r2SCAN gives Ca2Cu4AlSi3 (space group P-4m2) (remark: metallic, and in good metals electrons carry most of the heat) a bulk-to-shear modulus ratio of 1.76, a longitudinal sound velocity of 6.12 km s⁻¹, a transverse wave speed c<sub>T</sub> of 3.48 km s⁻¹, a Debye sound velocity v<sub>D</sub> of 3.87 km s⁻¹, a Debye temperature θ<sub>D</sub> of 455 K and a theoretical minimum κ<sub>L</sub> of 1.1 W m⁻¹ K⁻¹. r2SCAN predicts that tetragonal Nb<sub>2</sub>FePdSn<sub>2</sub> (space group No. 122) has a bulk-to-shear modulus ratio of 2.35, a longitudinal sound velocity of 5.39 km s⁻¹, a transverse wave speed c<sub>T</sub> of 2.81 km s⁻¹, a Debye sound velocity v<sub>D</sub> of 3.14 km s⁻¹, a Debye temperature θ<sub>D</sub> of 352 K and a theoretical minimum κ<sub>L</sub> of 0.87 W m⁻¹ K⁻¹. r2SCAN gives K2Ge(IO3)6 (space group R-3) a bulk-to-shear modulus ratio of 1.36, a longitudinal sound velocity of 3.48 km s⁻¹, a transverse wave speed c<sub>T</sub> of 2.12 km s⁻¹, a Debye sound velocity v<sub>D</sub> of 2.34 km s⁻¹, a Debye temperature θ<sub>D</sub> of 281 K and a theoretical minimum κ<sub>L</sub> of 0.70 W m⁻¹ K⁻¹. r2SCAN+rVV10 predicts that tetragonal Sr<sub>4</sub>GeSe<sub>5</sub> (space group No. 79) has a bulk-to-shear modulus ratio of 1.98, a longitudinal sound velocity of 4.04 km s⁻¹, a transverse wave speed c<sub>T</sub> of 2.22 km s⁻¹, a Debye sound velocity v<sub>D</sub> of 2.47 km s⁻¹, a Debye temperature θ<sub>D</sub> of 239 K and a theoretical minimum κ<sub>L</sub> of 0.50 W m⁻¹ K⁻¹. r2SCAN gives tetragonal Ti<sub>2</sub>Rh<sub>9</sub>Cu (space group No. 123) (remark: metallic, and in good metals electrons carry most of the heat) a bulk-to-shear modulus ratio of 2.01, a longitudinal sound velocity of 6.15 km s⁻¹, a transverse wave speed c<sub>T</sub> of 3.36 km s⁻¹, a Debye sound velocity v<sub>D</sub> of 3.75 km s⁻¹, a Debye temperature θ<sub>D</sub> of 466 K and a theoretical minimum κ<sub>L</sub> of 1.2 W m⁻¹ K⁻¹. r2SCAN predicts that tetragonal AgCuPS<sub>4</sub> (space group No. 82) (remark: metallic, and in good metals electrons carry most of the heat) has a bulk-to-shear modulus ratio of 3.37, a longitudinal sound velocity of 4.12 km s⁻¹, a transverse wave speed c<sub>T</sub> of 1.90 km s⁻¹, a Debye sound velocity v<sub>D</sub> of 2.14 km s⁻¹, a Debye temperature θ<sub>D</sub> of 228 K and a theoretical minimum κ<sub>L</sub> of 0.57 W m⁻¹ K⁻¹. r2SCAN+rVV10 gives K2AgSb (space group Cmcm) a bulk-to-shear modulus ratio of 2.01, a longitudinal sound velocity of 3.02 km s⁻¹, a transverse wave speed c<sub>T</sub> of 1.65 km s⁻¹, a Debye sound velocity v<sub>D</sub> of 1.84 km s⁻¹, a Debye temperature θ<sub>D</sub> of 171 K and a theoretical minimum κ<sub>L</sub> of 0.34 W m⁻¹ K⁻¹. r2SCAN+U predicts that TiV3O8 (space group Cc) has a bulk-to-shear modulus ratio of 2.76, a longitudinal sound velocity of 8.01 km s⁻¹, a transverse wave speed c<sub>T</sub> of 3.96 km s⁻¹, a Debye sound velocity v<sub>D</sub> of 4.45 km s⁻¹, a Debye temperature θ<sub>D</sub> of 585 K and a theoretical minimum κ<sub>L</sub> of 1.7 W m⁻¹ K⁻¹. r2SCAN predicts that rhombohedral Cu<sub>2</sub>Cr<sub>3</sub>SbS<sub>8</sub> (space group No. 166) has a bulk-to-shear modulus ratio of 1.92, a longitudinal sound velocity of 6.00 km s⁻¹, a transverse wave speed c<sub>T</sub> of 3.33 km s⁻¹, a Debye sound velocity v<sub>D</sub> of 3.71 km s⁻¹, a Debye temperature θ<sub>D</sub> of 422 K and a theoretical minimum κ<sub>L</sub> of 1.0 W m⁻¹ K⁻¹. r2SCAN gives hexagonal YbCdSn (space group No. 189) (remark: metallic, and in good metals electrons carry most of the heat) a bulk-to-shear modulus ratio of 1.71, a longitudinal sound velocity of 3.29 km s⁻¹, a transverse wave speed c<sub>T</sub> of 1.88 km s⁻¹, a Debye sound velocity v<sub>D</sub> of 2.09 km s⁻¹, a Debye temperature θ<sub>D</sub> of 211 K and a theoretical minimum κ<sub>L</sub> of 0.45 W m⁻¹ K⁻¹. r2SCAN+U predicts that monoclinic Co<sub>3</sub>Mn<sub>3</sub>Sn<sub>2</sub>O<sub>16</sub> (space group No. 8) has a bulk-to-shear modulus ratio of 2.02, a longitudinal sound velocity of 6.74 km s⁻¹, a transverse wave speed c<sub>T</sub> of 3.68 km s⁻¹, a Debye sound velocity v<sub>D</sub> of 4.11 km s⁻¹, a Debye temperature θ<sub>D</sub> of 555 K and a theoretical minimum κ<sub>L</sub> of 1.6 W m⁻¹ K⁻¹. r2SCAN predicts that orthorhombic Sr<sub>2</sub>ZnPdO<sub>5</sub> (space group No. 36) has a bulk-to-shear modulus ratio of 1.94, a longitudinal sound velocity of 4.88 km s⁻¹, a transverse wave speed c<sub>T</sub> of 2.69 km s⁻¹, a Debye sound velocity v<sub>D</sub> of 3.00 km s⁻¹, a Debye temperature θ<sub>D</sub> of 377 K and a theoretical minimum κ<sub>L</sub> of 1.0 W m⁻¹ K⁻¹. r2SCAN gives Y6Rh2Al (space group Immm) (remark: metallic, and in good metals electrons carry most of the heat) a bulk-to-shear modulus ratio of 2.17, a longitudinal sound velocity of 4.39 km s⁻¹, a transverse wave speed c<sub>T</sub> of 2.34 km s⁻¹, a Debye sound velocity v<sub>D</sub> of 2.62 km s⁻¹, a Debye temperature θ<sub>D</sub> of 264 K and a theoretical minimum κ<sub>L</sub> of 0.58 W m⁻¹ K⁻¹. r2SCAN+rVV10 gives VOSe (space group P3m1) (remark: metallic, and in good metals electrons carry most of the heat) a bulk-to-shear modulus ratio of 2.66, a longitudinal sound velocity of 3.97 km s⁻¹, a transverse wave speed c<sub>T</sub> of 1.99 km s⁻¹, a Debye sound velocity v<sub>D</sub> of 2.23 km s⁻¹, a Debye temperature θ<sub>D</sub> of 266 K and a theoretical minimum κ<sub>L</sub> of 0.71 W m⁻¹ K⁻¹. r2SCAN predicts that hexagonal Zr<sub>3</sub>Ni<sub>2</sub>AuAl<sub>3</sub> (space group No. 189) (remark: metallic, and in good metals electrons carry most of the heat) has a bulk-to-shear modulus ratio of 2.08, a longitudinal sound velocity of 5.67 km s⁻¹, a transverse wave speed c<sub>T</sub> of 3.07 km s⁻¹, a Debye sound velocity v<sub>D</sub> of 3.43 km s⁻¹, a Debye temperature θ<sub>D</sub> of 399 K and a theoretical minimum κ<sub>L</sub> of 1.0 W m⁻¹ K⁻¹. r2SCAN+rVV10 gives triclinic NaGdCl<sub>4</sub> (space group No. 2) a bulk-to-shear modulus ratio of 1.87, a longitudinal sound velocity of 3.47 km s⁻¹, a transverse wave speed c<sub>T</sub> of 1.94 km s⁻¹, a Debye sound velocity v<sub>D</sub> of 2.16 km s⁻¹, a Debye temperature θ<sub>D</sub> of 220 K and a theoretical minimum κ<sub>L</sub> of 0.48 W m⁻¹ K⁻¹.